DFT results

GGA-PBEsol predicts that Mg2ZnCdS4 (I-4, #82) has a calculated smallest direct gap of 2.352 eV.

GGA-PBEsol gives Ga4PAs2Sb (I-4, #82) (uniaxial strain ε = -1% along [110]) a calculated smallest direct gap of 0.360 eV.

GGA-PBEsol gives LiCaYF6 (P3) (remark: doubtful) a hole mass (harmonic mean over directions) of 1.789 m_e.

SevenNet-l3i5 (machine-learned potential) gives HfZr2Ta3Mn6 (Cmmm, #65) a volume of 15.5 Å³/atom.

PBEsol+DMFT predicts that MoSnO2 (C2/m) has a largest lasting moment of a d shell in the paramagnet of 2.135 μB and a largest instantaneous moment of a d shell of 2.499 μB.

vdW-DF-C09 predicts that Sr2ZnGa3Al4 (P-4m2) has a volume of 20.8 Å³/atom.

r2SCAN+rVV10 gives In2Ga2S3Se (Cm, #8) a calculated smallest direct gap of 1.385 eV.

Stillinger-Weber (force field) gives ordered Hg0.2Zn0.8Te (I-4m2, #119) an elastic constant C44 of 20.66 GPa, a Poisson's ratio (Hill average) of 0.333, a longitudinal speed of sound in a polycrystal of 3.445 km/s, a transverse speed of sound in a polycrystal of 1.722 km/s and an elastic Debye temperature of 186.4 K.

r2SCAN meta-GGA predicts that trilead tetraoxide (Pb3O4) (Pbam, #55) has a lowest optical phonon at the zone centre (negative if imaginary) of 31.54 cm⁻¹, a mean electronic relative permittivity of 5.906 and a long-wavelength refractive index (mean over directions) of 2.430. In the lab, Pb3O4 (P42/mbc) shows a refractive index of 2.42 (at 589 nm).

GGA-PBEsol predicts that Co3Ag2Ru3 (P3m1) (on the lattice of Co3Ag2Cu3) (remark: doubtful) has a density of states within about 0.2 eV of the Fermi level of 1.002 states/eV per atom, a spin polarisation near the Fermi level of -12.87 % and a largest spin moment on one atom of 1.433 μB.

GGA-PBEsol predicts that CuNiO2 (C2/m) (-0.5% biaxial strain in the (001) plane) (remark: without LO-TO splitting) has a top optical phonon of 443 cm-1.

r2SCAN+D3(BJ) gives sudovikovite (platinum(IV) selenide) a lattice constant a of 3.728 Å, a lattice constant c of 5.242 Å, a density of 9.290 g/cm³, a mean distance to the nearest neighbour of 2.513 Å and a mean distance from Pt to its 6 nearest neighbours of 2.513 Å. In the lab, PtSe2 (P-3m1) shows a = 3.72, c = 5.06 Å (CdI2 type (C6)) and a density of 9.53 g/cm³.

DFT-LDA predicts that Y2PdRh (P4/mmm, #123) has a density of states within about 0.2 eV of the Fermi level of 0.626 states/eV per atom and a mean Fermi velocity of 5.147 10⁵ m/s.

r2SCAN+SOC predicts that Y3Pd2Al (P4/mmm) has a density of states within about 0.2 eV of the Fermi level of 0.553 states/eV per atom.

GGA-PBEsol predicts that Pd5CdSe (P4/mmm, #123) (with the lattice vectors of Pd5InSe) has a phonon-limited resistivity at 300 K of 21.9 μΩ cm.

GGA-PBEsol gives Cu3NbSeTe3 (R3m, #160) an elastic constant C13 of 20.74 GPa, an elastic constant C33 of 61.44 GPa, an elastic constant C44 of 24.42 GPa, a Poisson's ratio (Hill average) of 0.233, a longitudinal speed of sound in a polycrystal of 3.342 km/s and a transverse speed of sound in a polycrystal of 1.971 km/s.

GFN1-xTB (tight binding) predicts that r-boron nitride (uniaxial strain ε = -2% along [11-20]) has an energy relative to the unstrained cell of 9.198 meV/atom and a uniaxial stress, positive in tension of -16.08 GPa.

r2SCAN+SOC predicts that IrSbP (P2_1/c, #14) has a volume of 18.7 Å³/atom.

M08-SO predicts that SrAg2S2 (I41/amd) (+2% uniaxial strain along [110], other dimensions held) has a calculated band gap of 4.83 eV.

WC predicts that Pd2Ga3 (P-3m1) has a calculated band gap of 0.00 eV.

HISS gives In2Au4SbBi (Fmmm, #69) (remark: doubtful: it relaxed to a cell whose proportions differ from the given one's by over 8%) a calculated band gap of 0.00 eV.

r2SCAN meta-GGA gives ordered Mg0.5Cd0.5O (Pmmn, #59) an energy of formation of -2.08 eV/atom.

HSE06 hybrid DFT predicts that KRuF6 (P312) has a net moment of 0.38 μB/atom.

r2SCAN50 predicts that Li2ZnSnTe4 (I-42m, #121) has a calculated smallest direct gap of 3.464 eV.